monoclinic Mg4PbTe2SSe2 (space group Cm) was studied in HSE06 (remark: doubtful: it includes the strain energy of another functional's geometry), where its energy of mixing from PbMg4S3Se2 and PbMg4Te3Se2 in the C2/m structure equals 25.51 meV/atom.